When a (11-20)-oriented InAl4N2P3 surface (#160) (slab thickness = 3.6 Å) is calculated with HSE06, the computed Eg is 2.80 eV.